Simulation summary

hexagonal Sn3Zr5O in P63/mcm, hexagonal by PBEsol → heat of formation -1.14 eV/atom
cubic Ag32PdSc31 in Im-3m, cubic by PBEsol → K_0 93 GPa
orthorhombic Ru2LiB2 in Cmmm, orthorhombic by r²SCAN → total magnetic moment per atom 0.00 μ_B/atom
orthorhombic Be2CdSe3 in Fdd2, orthorhombic by r2SCAN+rVV10 → heat of formation -0.82 eV/atom
hexagonal GaBa3N3 in P63/m, hexagonal by QSGW → minimum vertical gap E_g,dir in qsGW 2.04 eV
rutile iridium oxide by r²SCAN → heat of formation -0.95 eV/atom [expt.: formation enthalpy -249.4 kJ/mol, or -0.8615 eV/atom]
Hf5Si3N in P63/mcm by PBEsol → total magnetic moment per atom 0.00 μ_B/atom
monoclinic PdZr2Ge in P21/m, monoclinic by r2SCAN+rVV10 → shear modulus G 50 GPa, elastic modulus (E) 135 GPa
CuVO3 in R3c by r²SCAN → theoretical density 5.45 g/cm3, ΔE vs. competing phases 62 meV per atom, cohesive energy per atom 5.27 eV/atom
trigonal MoVC in P3m1, trigonal by the RPA on formation and cohesion (on r2SCAN's orbitals) → formation energy in the random phase approximation -0.34 eV/atom
Ta2WRe in Fm-3m by revTPSS → total magnetic moment per atom 0.00 μ_B/atom
BaRu2Sb2 in I4/mmm, neutral Ru vacancy by r2SCAN+rVV10 → vacancy-induced Δμ_tot 0.00 μB
triclinic Fe14Sr14O39 in P1, triclinic by r2SCAN+U → heat of formation -2.30 eV/atom
tetragonal Mn12Ge5 in I4/m, tetragonal by r²SCAN → theoretical density 7.14 g/cm3, ΔE vs. competing phases 71 meV per atom, cohesive energy per atom 3.52 eV/atom, density of states at the Fermi level 0.66 per eV per atom
cubic trinickel silicide in Pm-3m, cubic by r²SCAN → atomic volume 10.4 Å³ per atom
tetragonal perovskite potassium chromium trifluoride by r2SCAN+U → heat of formation -2.87 eV/atom
RuSb16Si16Te47 in P1 by r2SCAN+rVV10 → K_0 27 GPa
monoclinic Sr2MnP3O11 in P21/c, monoclinic by r2SCAN+U → atomic volume 12.7 Å³ per atom
Mo2AlGe3 in P1 by r²SCAN → atomic volume 14.9 Å³ per atom
Cu2BeSnTe4 in I-42m, (110) surface by r²SCAN → surface energy σ 0.39 J m-2
trigonal lanthanum oxyselenide in P-3m1, trigonal by r²SCAN → theoretical density 6.20 g/cm3, ΔE vs. competing phases -116 meV per atom, cohesive energy per atom 6.61 eV/atom
monoclinic Bi2Pt2Ba in P21/m, monoclinic by r²SCAN → heat of formation -0.69 eV/atom
HgCd4S5 in R3m, interstitial F by the study of a defect in DD-RSH-CAM (with r2SCAN+rVV10's lattice and size correction) → donor level below the CBM (DD-RSH-CAM) 1.30 eV, defect acceptor level above the VBM (DD-RSH-CAM) 0.72 eV, depth of the deepest CTL from the closest band edge (DD-RSH-CAM functional) 0.72 eV
tetragonal SnHgTl2Se4 in I-42m, tetragonal by HSE06 → hole Fermi surface complexity factor (HSE06) 1.3, m_h* in the lightest direction (HSE06) 0.45 m_e, HSE06 hole effective mass along the heaviest direction 1.77 m_e, min[E_VB1(k) − E_VB2(k)] for the top two valence bands near the VBM (HSE06) 0.73 eV, assured hole Fermi surface complexity factor (HSE06) 1.3, assured DOS mass m_d* for holes from HSE06 0.70 m_e
(112)-oriented orthorhombic Al2Ga3Ti3 surface in Pmmm, orthorhombic by r²SCAN (remark: on (112), C next to Ti, H to Al and Ti) → r2SCAN dissociative adsorption energy of CH4 (adjacent fragments) -0.27 eV
(110)-oriented cubic SnAlPd surface in F-43m, cubic by r²SCAN → surface energy σ 1.00 J m-2
monoclinic Ga3NiZr2 in Cm, monoclinic by r²SCAN → theoretical density 7.52 g/cm3, ΔE vs. competing phases 20 meV per atom, cohesive energy per atom 4.74 eV/atom, density of states at the Fermi level 0.46 per eV per atom
SrV3O7 in Pmmn, (001) surface by r2SCAN+U → H2O adsorption energy (ΔE_ads) at a cationic metal or metalloid center -0.86 eV, NH3 adsorption energy (ΔE_ads) at a cationic metal or metalloid center -0.81 eV, cation-site adsorption energy of H2O relative to that of NH3 -0.05 eV
TaS5 in P21/m by r2SCAN+rVV10 → theoretical density 4.41 g/cm3, ΔE vs. competing phases 101 meV per atom, cohesive energy per atom 4.50 eV/atom, density of states at the Fermi level 0.27 per eV per atom
(21-31)-oriented hexagonal Al3Ga2CuEr3 surface in P-62m, hexagonal by r²SCAN → surface energy σ 1.48 J m-2
tetragonal barium tritelluride in P-421m, tetragonal by r2SCAN+rVV10 → calculated VBM–CBM gap 1.08 eV
(310)-oriented orthorhombic Cd2HgTe2Se surface in Cmc21, orthorhombic by r2SCAN+rVV10 → surface energy σ 0.32 J m-2